Computed values

When a C atom (in C9H24N3Zr; bonded to 2 H, N and C; C-N 1.45 Å, C-C 1.53 Å; one of 2 alike) of reacted Zr(NEtMe)4 (split into C9H24N3Zr (on O and Si) and C3H8N (on Si)) on dried amorphous SiO2, with strained, exposed Si and 1.4 free OH per nm² (coverage 0.69 per nm²) is calculated with HSE06 ΔSCF on r²SCAN+rVV10 geometries (remark: its lab check passed, but had no case like this; one small patch, and a learned potential made the glass; the surface is metastable, as it has a lower form; other products may be lower), the core-level C 1s binding energy (from the vacuum level of the adsorbate-free surface, calibrated to one measured line) is 291.23 eV.